First-principles data

compound; symmetry; case; functional; remark; result
HfS₂ (P-3m1) with Re replacing 11.1% of the Hf atoms, i.e. 1.7×10²¹ Re atoms per cm³; -; bulk layered crystal, periodic array of neutral dopants, at the undoped r2SCAN+rVV10 lattice, no spin-orbit coupling; TASK on r2SCAN+rVV10 geometries; not checked against measurements; "total magnetic moment per dopant 3 μ_B; Re local moment 2.42 μ_B; magnetic moment on the nearest neighbors of Re 0.09 μ_B"
WO3; P21/c; interstitial Ni; r²SCAN; this charge state isn't settled; "nearest-neighbour Ni–O distance, charge state +4 1.85 Å; nearest-neighbour Ni–O distance, charge state +3 1.77 Å; nearest-neighbour Ni–O distance, charge state +2 2.08 Å; nearest-neighbour Ni–O distance, charge state 0 2.05 Å"
reaction O₂* → 2 O* on Ru(101̄5) precovered with 1.2 dmbd per nm²; -; 1.69 nm² cell, dmbd: 2,3-dimethylbutadiene; optB88-vdW//rev-vdW-DF2; "the same calculation in rev-vdW-DF2 missed its lab check on clean surfaces' barriers; the clean surface's value is doubtful; the clean surface's cell may differ in width"; TS energy shift, covered minus clean surface, gas-referenced -0.09 eV
Se-substituted GaSb (F-43m, Sb-site dopant fraction 6.25%, dopant concentration 1.1×10²¹ cm⁻³); -; periodic array of neutral dopants, at the undoped r2SCAN+rVV10 lattice, no spin-orbit coupling; TASK on r2SCAN geometries; "the same calculation in HSE06 missed its lab check; the band is ill-defined at some k-points; the Fermi level is uncertain; the sampled k-points may miss some valleys"; "height of the Fermi level above the valence band top 1.438 eV; increase in the optical gap ΔEg,opt 0.624 eV"
amorphous oxide of Ga and Zn in the atomic ratio 5:1; -; "Ga atom (bonded to 5 O; 3.50 Å from the defect) at an O vacancy (charge 0; the missing O was bonded to 3 Ga; nearest metals Ga at 1.3 Å, Ga at 1.4 Å, Ga at 3.0 Å, Ga at 3.2 Å and Ga at 3.5 Å)"; LAK on r2SCAN geometries; "such values missed their lab check; a learned potential made the glass; includes a lasting rearrangement of the glass"; nuclear quadrupole coupling constant C_Q of ⁷¹Ga 10.4 MHz
bond-breaking step MoF₅* → MoF₄* + fluorine adatom on molybdenum (110) with a preadsorbed NH density of 10.7 nm⁻²; -; 1.12 nm² cell; optB88-vdW//rev-vdW-DF2; "the same calculation in rev-vdW-DF2 missed its lab check on clean surfaces' barriers; the barrier may be too high, as the path starts above the reactants' lowest state; the saddle has no imaginary mode on a rigid slab; the layer rearranges into a higher form than its reference, and a lower one may exist"; "transition-state energy referenced to the vapour-phase reactant -2.08 eV; TS energy shift, covered minus clean surface, gas-referenced 1.92 eV"
amorphous In-Ga-Zn-O (In:Ga:Zn = 3:1:2); -; "O atom (bonded to 3 In and 1 Zn; 3.93 Å from the defect) at interstitial H (charge -1; as a hydroxyl; nearest metals Ga at 2.6 Å, In at 2.7 Å, In at 2.7 Å, Zn at 2.8 Å and Zn at 2.8 Å)"; LAK on r2SCAN geometries; "such values missed their lab check; a learned potential made the glass; metals trap two of the electrons, and in HSE06 such forms are almost never as stable as charge +1; includes a lasting rearrangement of the glass"; nuclear quadrupole coupling constant C_Q of ¹⁷O -1.37 MHz
β-CSi; -; Cu atom occupying a Si lattice site, 3C polytype, charge -2, spin 1/2, about C1 symmetry, nucleus: Si with 4 C at 1.83 to 1.91 Å, 3.05 Å from the atom with the most spin; PBEsol on HSE06 geometries; the isotropic part lacks core polarization; "isotropic part of the ²⁹Si hyperfine tensor 3.43 MHz; ²⁹Si anisotropic hyperfine parameter b (with A∥ = a + 2b) -0.66 MHz"
a-Al₂O₃/a-In₃GaZn₂O₈ stack; -; "O atom (bonded to 3 Al at 1.74 to 1.91 Å; 2.8 Å from the defect's centre; 3.2 Å into the amorphous Al2O3 from the interface) at an O vacancy with added N (charge 0; spin moment 1 μB; 5.3 Å into the amorphous Al2O3 from the interface) in a stack"; r2SCAN ΔSCF on HSE06 geometries; "atoms' shifts narrowly missed their lab check; one small model of the interface; the mean of any spin-split line"; O 1s CLS vs. mean BE inside defect-free a-Al₂O₃ -0.42 eV
non-crystalline InGaZnO₄ carrying 6.9 OH per nm² of surface; -; "surface In atom (bonded to 4 O; 1.2 Å below the adsorbate-free surface's top heavy atom) beside the adsorbed product of the step O-H* + O-ZnEt* → (O)2Zn* + C2H6 (earlier: ZnEt2 binds at O-H and loses Et as C2H6), coverage 0.86 per nm²"; PBEsol ΔSCF on r2SCAN+rVV10 geometries; "its lab check passed, but had no case like this; one small patch, and a learned potential made the glass; the surface is metastable, as it has a lower form; the product may have lower forms"; In 3d5/2 core-level shift with respect to the substrate line 0.71 eV
H2 adsorbed on Al/Rh-terminated RhAl(110) precovered with 13.8 H per nm²; -; 1.01 nm² cell; RPBE//rev-vdW-DF2; the same calculation in rev-vdW-DF2 missed its lab check on clean surfaces; adsorption energy, with more negative values meaning stronger binding 0.01 eV
OH-terminated α-Al₂O₃(0001) with a bridging-OH coverage of 15.3 per nm²; -; "reaction O-H* + O-AlMe2* → (O)2AlMe* + CH4 (later ligand exchange; following O-H* + AlMe3 → O-AlMe2* + CH4; the grafted Al is bonded to one O and one OH of the surface), 1.37 nm² cell"; HSE06-D3(BJ)//r2SCAN+rVV10; not checked against measurements; reaction energy to the separated products at the best site found -1.55 eV
(101) surface of α-cristobalite SiO₂ with 4.9 Q³ silanols per nm²; -; "reaction O-NbF4* + H2O → O-NbF3(OH)* + HF (co-reactant's ligand exchange; following O-H* + NbF5 → O-NbF4* + HF; the grafted Nb is bonded to one O and one OH of the surface), 1.63 nm² cell"; HSE06-D3(BJ)//r2SCAN+rVV10 with a CCSD(T) cluster correction; r2SCAN+rVV10 missed its lab check on barriers; "energy barrier relative to the adsorbed reactants 0.89 eV; energy of the activated complex with the isolated reactants taken as zero 0.04 eV; reverse activation energy relative to the adsorbed products 0.03 eV; overall energy barrier including desorption (largest rise from any state to a subsequent one) 1.22 eV"
monoclinic Ga₂O₃; -; vacancy-F pair (Va_Ga–F_O), on the Ga site with 4 O neighbours at a mean 1.84 Å and the O site with 3 Ga neighbours at a mean 1.91 Å, net spin 2 μB at charge 0 and 1 μB at charge -1; HSE06; "the carrier changes its orbital on the way; from an extrapolated curve; such barriers missed their lab check, and real ones can be far lower"; classical electron trapping barrier from configuration-coordinate potential energy curves, defect charge 0 before capture 0.36 eV
the aqueous cleavage of the Ge-Ge bond of GeH2(GeH3)-GeH3 (a cluster model of germanium) by OH⁻; -; 4 further explicit waters, etchant at 1 mol/L, direct path with no adduct; r2SCAN-D4/SMD//B3LYP-D4; this method missed its lab check; "relative Gibbs energy of the pre-reactive complex (25 °C, separated reactants as zero) 26.7 kJ/mol; Gibbs energy at 25 °C of transition state 1 (Ge–O formation with Ge–Ge scission) with respect to the infinitely separated reactants 99.1 kJ/mol; Gibbs free energy of the intermediate (bond cleaved, new group on the central atom) relative to the separated reactants at 25 °C 86.9 kJ/mol; Gibbs free energy of the second transition state (H transfer) relative to the separated reactants at 25 °C 95.0 kJ/mol; G(product complex) − G(separated reactants) at 25 °C 34.3 kJ/mol"
diamond cubic Si; Fd-3m; Te on Si's site next to interstitial F, charge 0, spin 1/2, about C3v symmetry, nucleus: Te with 4 Si at 2.61 to 2.90 Å, part of the defect, 2.61 Å from the atom with the most spin; HSE06; "the cell is far too small for this state; sensitive to the k-mesh; the isotropic part lacks core polarization; in a test radical the isotropic part was over 25% off the all-electron value"; "¹²⁵Te principal hyperfine coupling of smallest magnitude -1659 MHz; tellurium-125 hyperfine principal value, middle by magnitude -1659 MHz; ¹²⁵Te Azz (principal hyperfine value of largest magnitude) -1779 MHz"